Calculated properties

## N5 Nb3 Ta1 V1 (R3m)
r2SCAN results
volume: 10 Å³/atom